Computed values

1. Sc3Hf5P8 (R-3m): DFT (r2SCAN) 3d-projected electron count per Sc site in the occupied bands 1.9, occupied Sc 3d band centre relative to E_F -3.38 eV, 5d-projected electron count per Hf site in the occupied bands 3.0, 3p-projected electron count per P site in the occupied bands 3.9, occupied P 3p band centre relative to E_F -4.06 eV
2. ZrPdCuAl (F4̄3m): DFT (r2SCAN) (remark: metallic, and in good metals electrons carry most of the heat) Wiedemann–Franz electronic thermal conductivity at 300 K 17 W m-1 K-1, ratio of bulk modulus to shear modulus 3.85, longitudinal speed of sound 5.19 km/s, shear wave velocity 2.28 km/s, Debye sound velocity v_D 2.57 km/s, T_Debye 305 K, κ_ph,min 0.86 W m-1 K-1
3. MnNpBr6 (R-3): r2SCAN+U+rVV10 formation enthalpy -1.46 eV/atom
4. ScZrAl₄ (F4̄3m): DFT (r2SCAN) interband part of Im ε(ω) at a photon energy of 0.5 eV 38, interband part of Im ε(ω) at a photon energy of 0.75 eV 29, interband part of Im ε(ω) at a photon energy of 1 eV 32, interband part of Im ε(ω) at a photon energy of 1.25 eV 34, interband part of Im ε(ω) at a photon energy of 1.5 eV 36, interband part of Im ε(ω) at a photon energy of 2 eV 37